First-principles data

GaBO3 (No. 167) (temperature: 300) was studied in Boltzmann equation in PET-MAD, on a structure that the potential relaxed and DFT didn't, where its wave-like tunneling fraction of κL at room temperature from the Boltzmann transport equation with a machine learning potential equals 2.00 %, its fractional four-phonon scattering rate Γ4/Γ_tot of heat-carrying phonons at room temperature from the Boltzmann transport equation (BTE) using an ML interatomic potential equals 3.0 %, its mean free path above which phonons carry half of the heat at room temperature (Boltzmann transport, machine-learned potential) equals 29.7 nm, its lattice thermal conductivity κa at room temperature (Boltzmann transport, ML potential) equals 14.95 W m⁻¹ K⁻¹, its lattice thermal conductivity along the b axis at room temperature from the Boltzmann transport equation with a machine-learning potential equals 14.95 W m⁻¹ K⁻¹ and its c-axis lattice thermal conductivity at room temperature from the Boltzmann transport equation with a machine-learned potential equals 16.27 W m⁻¹ K⁻¹. BaHg2As2 (No. 141) (temperature: 300) was studied in Boltzmann equation in PET-MAD, on a structure that the potential relaxed and DFT didn't, where its wave-like tunneling fraction of κL at room temperature from the Boltzmann transport equation with a machine learning potential equals 6.85 %, its fractional four-phonon scattering rate Γ4/Γ_tot of heat-carrying phonons at room temperature from the Boltzmann transport equation (BTE) using an ML interatomic potential equals 20.6 %, its mean free path above which phonons carry half of the heat at room temperature (Boltzmann transport, machine-learned potential) equals 18.4 nm, its lattice thermal conductivity κa at room temperature (Boltzmann transport, ML potential) equals 2.22 W m⁻¹ K⁻¹, its lattice thermal conductivity along the b axis at room temperature from the Boltzmann transport equation with a machine-learning potential equals 2.22 W m⁻¹ K⁻¹ and its c-axis lattice thermal conductivity at room temperature from the Boltzmann transport equation with a machine-learned potential equals 1.01 W m⁻¹ K⁻¹. Within Boltzmann equation in PET-MAD, on a structure that the potential relaxed and DFT didn't, ScZr2Ti2Ni4CuGe5 (R3m) (temperature: 300) is found to have a wave-like tunneling fraction of κL at room temperature from the Boltzmann transport equation with a machine learning potential of 2.42 %, a fractional four-phonon scattering rate Γ4/Γ_tot of heat-carrying phonons at room temperature from the Boltzmann transport equation (BTE) using an ML interatomic potential of 2.7 %, a mean free path above which phonons carry half of the heat at room temperature (Boltzmann transport, machine-learned potential) of 43.5 nm, a lattice thermal conductivity κa at room temperature (Boltzmann transport, ML potential) of 9.75 W m⁻¹ K⁻¹, a lattice thermal conductivity along the b axis at room temperature from the Boltzmann transport equation with a machine-learning potential of 9.75 W m⁻¹ K⁻¹ and a c-axis lattice thermal conductivity at room temperature from the Boltzmann transport equation with a machine-learned potential of 6.82 W m⁻¹ K⁻¹. ZrSnO4 (P-421m) (temperature: 300) was studied in Boltzmann equation in PET-MAD, on a structure that the potential relaxed and DFT didn't, where its wave-like tunneling fraction of κL at room temperature from the Boltzmann transport equation with a machine learning potential equals 2.00 %, its fractional four-phonon scattering rate Γ4/Γ_tot of heat-carrying phonons at room temperature from the Boltzmann transport equation (BTE) using an ML interatomic potential equals 4.0 %, its mean free path above which phonons carry half of the heat at room temperature (Boltzmann transport, machine-learned potential) equals 42.2 nm, its lattice thermal conductivity κa at room temperature (Boltzmann transport, ML potential) equals 20.40 W m⁻¹ K⁻¹, its lattice thermal conductivity along the b axis at room temperature from the Boltzmann transport equation with a machine-learning potential equals 20.40 W m⁻¹ K⁻¹ and its c-axis lattice thermal conductivity at room temperature from the Boltzmann transport equation with a machine-learned potential equals 24.52 W m⁻¹ K⁻¹.